First-principles data

## Sr5Mg4Zn (101) surface (space group P4/mmm), 8.0-Å-thick slab
BEEF-vdW results
remark: doubtful
density of states N(E) averaged over approximately E_F ± 0.2 eV: 1.264 states/eV per atom

## Tl5BiSe4 (space group C2/m), (010) surface, 8.6 Å film
PBEsol results
mean nearest-neighbor separation: 2.878 Å
slab thickness between the outermost nuclei: 6.632 Å
minimum interatomic distance: 2.707 Å

## Ba6Ag5Ga (space group C2/m), In atom occupying an Ag lattice site (In_Ag) (site 3 of 3), 1 of 10 replaced
r2SCAN results
density of states N(E) averaged over approximately E_F ± 0.4 eV: 0.738 states/eV per atom

## InGaAlSb3 (space group Pm), Pb atom occupying an Al lattice site (Pb_Al) (site 2 of 2), 1 of 4 replaced
r2SCAN results
substitution energy E_sub: 1.1 eV

## Mg2Pb5Se7 (space group P-1), neutral Se vacancy (site 4 of 4), 28-atom cell
r2SCAN results
average outward movement of the atoms coordinating the defect site: -0.094 Å
maximum host-atom displacement: 0.452 Å

## Al3B4N7 (space group R3m), C substituting for N (site 5 of 7), 4.76% C
PBEsol results
net magnetic moment of the simulation cell (spin only): 0.999 μB
largest local spin magnetic moment μ_spin: 0.231 μB

## MgZr3N (space group Cmcm), Ta atom occupying a Zr lattice site (Ta_Zr) (15-fold site), 1 of 18 replaced
HSE06 results
density of states N(E) averaged over approximately E_F ± 0.4 eV: 0.443 states/eV per atom

## Pd7ZnAs2Te2 (space group I4/mmm), neutral Pd vacancy (V_Pd) (6-fold site), 24 atoms/cell
r²SCAN+rVV10 results
density of states N(E) averaged over approximately E_F ± 0.4 eV: 0.472 states/eV per atom

## V2WTa2C5 (space group R3m), neutral W on the Ta site (W_Ta) (site 1 of 2), 40 atoms/cell
r²SCAN+rVV10 results
remark: doubtful: the cells may differ in a second way, such as a distortion that only some of them made, so their differences needn't come from the stated change
density of states N(E) averaged over approximately E_F ± 0.4 eV: 0.437 states/eV per atom

## MoPd3 (space group R-3m), (11-20) surface, 6.9 Å film
vdW-DF-cx results
remark: doubtful: it includes the strain energy of another functional's geometry
surface energy per unit area: 2.4 J/m2

## B1 AlN, Cr atom occupying an Al lattice site (Cr_Al), 1 of 27 replaced
AK13 results
net magnetic moment of the simulation cell (spin only): 3 μB
largest local spin magnetic moment μ_spin: 2.866 μB

## Ti2TaNbC4 (110) surface (space group P4mm), 8.8-Å-thick slab
r2SCAN results
work function: 3.8 eV